Simulation summary

- Ru(0001), with a quarter layer of O in hcp hollows (2×2), Ru atom (bonded to H and 5 C, and to O and 3 Ru of the surface) of intact adsorbed (benzene)(1,3-cyclohexadiene)ruthenium, coverage 0.99 per nm²: PBEsol ΔSCF on r2SCAN+rVV10 geometries (remark: its lab check passed, but had no case like this; partly dissociated, with a bond stretched by over 18%; at best metastable, as a reacted form is lower; less sure for a transition metal in a compound) binding energy of the Ru 3d5/2 photoemission line (zero at the Fermi level, calibrated using one measured line) 279.66 eV, E_B(Ru 3d5/2) − E_B(substrate Ru 3d5/2) -0.33 eV